| crystal | symmetry | system | theory | remark | result |
|---|---|---|---|---|---|
| tetragonal AgRuZn2 | P4/mmm, No. 123 | on the lattice of RuCuZn2 | DFT-HSE06 | without LO-TO splitting | top optical phonon 277 cm-1 |
| rhombohedral CdP4STl4 | R3m, No. 160 | - | BEEF-vdW | without LO-TO splitting | top optical phonon 285 cm-1 |
| tetragonal AgAu2Mg2Sc2Zn | P-4m2, No. 115 | - | DFT-PBEsol | - | elastic constant C33 119.5 GPa; elastic constant C44 60.63 GPa; Poisson's ratio (Hill average) 0.322; longitudinal speed of sound in a polycrystal 4.189 km/s; transverse speed of sound in a polycrystal 2.146 km/s; elastic Debye temperature 273.9 K |
| orthorhombic Ir2MoNi2W3 | Fmm2, No. 42 | - | DFT (LDA) | - | density of states within about 0.4 eV of the Fermi level 0.713 states/eV per atom |
| LaFeGe3 | I4mm | -2.25% biaxial strain in the (001) plane, other dimensions held | DFT-PBEsol | - | density of states within about 0.2 eV of the Fermi level 0.460 states/eV per atom; energy relative to the unstrained cell 15.56 meV/atom; mean in-plane stress, positive in tension -6.422 GPa |
| InGa2BP3Sb | Amm2 | - | r²SCAN+SOC | - | energy of formation -0.2 eV/atom |
| tetragonal F6MoSr | I4/m, No. 87 | +2% uniaxial strain along [110], other dimensions held | vdW-DF-C09 | - | net moment 0.2 μB/atom |
| NaMoIn2F6 | Fm-3m | - | DFT-PBEsol | - | computed band gap 0.6 eV |